DFT results

an In vacancy near the interface of HfO2 on In-terminated InAs(001), 0.2 Å into the InAs from interface 2, the lower cation-terminated (001) face of InAs against HfO2, at a site bonded to 2 As + 3 O by hybrid DFT (HSE06) (remark: one site in one model; the defect moves or rebonds away from this site) → net spin moment (charge state +1) 0.00 μB, shortest distance across the vacancy, O-As (charge state +1) 1.80 Å
SiO2 on the polar faces of 4H-SiC, Si dangling bond (backed by three C) with B in place of the Si (charge 0; 1.2 Å into the 4H-SiC from the interface at the Si face (0001) of 4H-SiC; nearest its centre are B at 0.0 Å, C at 1.6 Å and C at 1.6 Å) in a stack by PBEsol on HSE06 geometries (remark: atoms' shifts narrowly missed their lab check; one small model of the interface) → initial-state C 1s binding-energy shift caused by the defect (one atom 1.6 Å from the defect's centre, the lower in value of 2 sorts there) 0.14 eV, initial-state C 1s binding-energy shift caused by the defect (one atom 1.6 Å from the defect's centre, the higher in value of 2 sorts there) 0.25 eV, initial-state C 1s binding-energy shift caused by the defect (one atom 1.7 Å from the defect's centre) 0.36 eV, initial-state Si 2p binding-energy shift caused by the defect (one atom 2.7 Å from the defect's centre, the lower in value of 2 sorts there) 0.06 eV, initial-state Si 2p binding-energy shift caused by the defect (mean over 2 atoms 2.7 Å from the defect's centre, the higher in value of 2 sorts there) 0.14 eV, initial-state Si 2p binding-energy shift caused by the defect (mean over 2 atoms 3.0 Å from the defect's centre, the lower in value of 2 sorts there) -0.05 eV
theta-aluminum oxide, O-site N, O site surrounded by 3 Al atoms averaging 1.83 Å away, m_tot(q = +3) = 0 μB, m_tot(q = +2) = 1 μB by DFT (r2SCAN) (remark: it has rearranged away from the named sites; the same atoms are lower as another defect; one charge would lose its carrier to a band; such energies were too low in their lab check) → vertical emission energy if radiative (electron capture at charge +3) 1.13 eV, vertical photoionization energy (hole release from charge +3) 4.44 eV
H-covered diamond(110), neutral As atom on C's site, 1.07 nm² cell by RPBE//r²SCAN+rVV10 (remark: r2SCAN+rVV10 missed its lab check; a carrier lies partly on the slab's underside; its electronic state is in doubt) → segregation energy from the fifth atomic layer to the second atomic layer (negative if favourable) -0.97 eV, segregation energy from the fifth atomic layer to the third atomic layer (negative if favourable) -0.25 eV, segregation energy from the fifth atomic layer to the fourth atomic layer (negative if favourable) -0.05 eV, segregation energy from the fifth atomic layer to the top atomic layer, with that site's H gone to the gas as ½ H2 (negative if favourable) -5.63 eV
amorphous Ga-Zn oxide (Ga:Zn = 1:1), O atom (neighbours Ga at 1.86 Å (which has 4 O), Ga at 1.93 Å (4 O), Ga at 1.97 Å (4 O); 1.86 Å from the defect) at an O vacancy (charge +2; the missing O was bonded to 2 Ga and 1 Zn; nearest metals Ga at 2.0 Å, Ga at 2.4 Å, Zn at 2.7 Å, Ga at 3.5 Å and Ga at 3.7 Å) by r²SCAN with a full core hole (remark: such values missed their lab check; a learned potential made the glass) → shift of the onset of the O K-edge absorption (relative to the same atom without the defect) -0.51 eV, shift of the centroid of the O K-edge absorption (relative to the same atom without the defect) -0.01 eV
wurtzite aluminum nitride (P6_3mc), Al-site C, M_tot = 1 μ_B at q = +2, M_tot = 0 μ_B at q = +1 by HISS (remark: one vibration describes it poorly; from an extrapolated curve; such values missed their lab check) → Huang Rhys factor (charge +2, from the geometry of charge +1) 53
α-cristobalite SiO2(101) surface with 4.9 single silanol groups per nm², band of the bend of OH bonded to Al and Si (one mode per cell) at the reacting site after the step O-SiMe3* + AlMe2(OiPr) → O-AlMe(OiPr)* + SiMe4 (earlier: SiMe3(NMe2) binds at O-H and loses NMe2 as HNMe2), 1.6 nm² per periodic cell by r²SCAN+rVV10 (remark: not checked against measurements; the product may have lower forms) → infrared intensity (per cell, field normal to the surface) 210 km/mol
MoBr4···CH3CH(CH3)OH reactant complex on the gas-phase protonolysis pathway to Mo(CH3CH(CH3)O)Br3 + HBr, spin triplet by PW6B95-D3(BJ)//ωB97X-D3(BJ) (remark: not checked against measurements) → enthalpy at 298 K relative to the separated reactants -72.4 kJ/mol
Aurivillius-phase SrBi2Ta2O9 (Cmc21), Ce on Ta's site by DD-RSH-CAM → distance from the Ce atom to its nearest neighbour, O (charge +1) 2.11 Å, displacement of the Ce atom from the lattice site (charge +1) 0.26 Å, distance from the Ce atom to its nearest neighbour, O (charge -1) 2.10 Å, displacement of the Ce atom from the lattice site (charge -1) 0.14 Å
aqueous cleavage of the Si-Sb bond of SiH2(OH)-SbH2 (a cluster model of antimony-doped silicon) by HF2⁻ with NH4⁺, 3 more waters included explicitly, 1 mol dm⁻³ etchant with its components already associated, proceeds associatively by ωB97M-V/C-PCM//B3LYP-D4 (remark: this method missed its lab check) → Gibbs energy of the reactant complex relative to the separated reactants (25 °C) 24.7 kJ/mol, Gibbs energy of the first transition state relative to the separated reactants (Si-F forms, 25 °C) 49.8 kJ/mol, Gibbs energy of the first intermediate relative to the separated reactants (adduct, 25 °C) 31.6 kJ/mol, Gibbs energy of the second transition state relative to the separated reactants (Si-Sb breaks, 25 °C) 32.1 kJ/mol, Gibbs energy of the second intermediate relative to the separated reactants (with the bond broken and a new group on the center, 25 °C) 22.8 kJ/mol, Gibbs energy of the product complex relative to the separated reactants (25 °C) -73.0 kJ/mol
H_i in the interfacial region of SiO2 on Si(001), depth of 0.4 Å in amorphous SiO2 from interface 1, 1 O neighbor(s) in charge state +1, 1 Si neighbor(s) in charge state -1 by hybrid DFT (HSE06) (remark: one site in one model; its rebonding leaves an atom further out short of a bond; this method missed its lab check) → effective correlation energy U (charge 0) -0.24 eV
HF2⁻-mediated Ge–O bond scission in the GeO2 model cluster Ge(OH)3-OGe(OH)3 in water, 2 additional explicit water molecules, 1 M etchant, associative mechanism by r²SCAN-D4/SMD//B3LYP-D4 (remark: this method missed its lab check) → Gibbs energy barrier at 25 °C (largest rise from the reactants or any minimum reached first) 11.3 kJ/mol, log10 of the Eyring rate per bond in s⁻¹ (25 °C, 1 mol/L of etchant) 10.8